Q: What does HISS give for a H_{i}-F_{O} pair in ordered Hf0.5Zr0.5O2 [Pc] (on the O site with 1 Hf + 2 Zr neighbours at a mean 2.11 Å, net spin 1 μB at charge +1 and 0 μB at charge 0, in a metastable form at charge +1) (remark: one charge is never the lowest (negative U); such values missed their lab check)?
A: The full width at half maximum of the emission band at 0 K for electron capture at charge +1 is 0.65 eV.

Q: What does r²SCAN give for the Si_{Hf} defect in HfSiO4 (hafnium silicate) [I4_1/amd] (net spin 2 μB at charge +2 and 1 μB at charge +1) (remark: the same atoms are lower as another defect; one charge would lose its carrier to a band; this method missed its lab check)?
A: The (2+/+) double donor level above the valence band is -0.31 eV and the (2+/+) double donor level below the conduction band is 6.30 eV.

Task: estimate the ωB97M-V/SMD//B3LYP-D4 result for the aqueous cleavage of the Si-O bond of Si(NH2)3-OSiH3 (a cluster model of silicon oxynitride) by two HF (3 further explicit waters, etchant at 1 mol/L, its parts already together, associative path) (remark: this method missed its lab check).
Answer: ΔE_elec of the reactant complex vs. separated reactants -71.8 kJ/mol, TS1 electronic energy relative to infinitely separated reactants (Si-F bond forming, H transferring) -63.4 kJ/mol, electronic energy of INT1 (adduct) relative to the isolated reactants -124.4 kJ/mol, electronic energy change from the isolated reactants to transition state 2 (hydrogen transfer) -116.9 kJ/mol, INT2 (adduct) electronic energy relative to infinitely separated reactants -155.5 kJ/mol and TS3 electronic energy referenced to the free reactants (Si-F bond-forming step) -130.1 kJ/mol

Q: What does GGA-PBEsol give for the band of the O-H stretch of weakly hydrogen-bonded OH bonded to Si (one mode per cell) at the reacting site before the step O-MoOCl3* + H2S → O-MoOCl2(SH)* + HCl (earlier: MoOCl4 binds at O-H and loses Cl as HCl) on (101) surface of α-cristobalite SiO2 with 4.9 Q³ silanols/nm² (1.6 nm² cell) (remark: not checked against measurements)?
A: The IIR per cell (E ⊥ surface) is 50 km/mol.